Calculated properties

* LaYAgAl(110) slab in No. 216, 7.8 Å thick film: HSE calculated band gap 0.0 eV
* AuCu3 in No. 139: r2SCAN+SOC calculated band gap 0.0 eV; vs observed: AuCu3 (phase not stated): band gap 0 eV (metallic, no gap)